PBE0-D3(BJ)//ωB97X-D3(BJ) gives the gas-phase ligand-exchange reaction WH2Br3 + SiH4 → WH3Br2 + SiH3Br (remark: not checked against measurements; strong spin-orbit coupling is left out) an enthalpy change of the reaction at 298 K of 34.6 kJ/mol.

RPBE-D3//r²SCAN+rVV10 gives EtSH adsorbed on hydroxylated monoclinic ZrO2(001), with 7.5 bridging OH per nm² (coverage 0.93 per nm², intact) (remark: not checked against measurements) an adsorption energy (negative if bound) of -0.70 eV.

r²SCAN with a full core hole gives an O atom (of a hydroxyl; neighbours Zn at 1.96 Å (which has 4 O), In at 2.13 Å (5 O); H at 0.966 Å; 0.97 Å from the defect) at interstitial H (charge +1; as a hydroxyl; nearest metals Zn at 2.5 Å, In at 2.7 Å, Ga at 3.2 Å, Ga at 3.4 Å and Zn at 3.5 Å) in low-density amorphous structure of InGaZnO4 at 5.24 grams per cubic centimetre (1 eV broadening, energy scale calibrated to ZnO's measured peak) (remark: such values missed their lab check; a learned potential made the glass) a photon energy at which the O K-edge absorption cross section first reaches 0.25 Mb of 533.38 eV, an E_centroid (O K-edge XAS, 528–548 eV) of 539.38 eV, a location of the 1st of 4 maxima in the O K-edge absorption cross-section of 535.7 eV, a hν at the 2nd of 4 O K-edge absorption maxima of 539.2 eV, a photon energy at the 3rd of 4 O K-edge absorption maxima of 542.6 eV and an energy of the 4th of 4 peaks in the oxygen K-edge X-ray absorption spectrum of 545.8 eV.

GGA-PBEsol predicts that the band of the Si-O stretch of OH bonded to Hf and Si (one mode per cell) at the reacting site after the step O-SiMe3* + HfCl4 → O-HfCl3* + SiMe3Cl (earlier: SiMe3(NMe2) binds at O-H and loses NMe2 as HNMe2) on (101)-oriented alpha-cristobalite SiO2 with 4.9 Q3 Si-OH surface sites per nm² (1.6 nm² cell) (remark: the product may have lower forms) has a bond length averaged over the stretching bonds of 1.685 Å.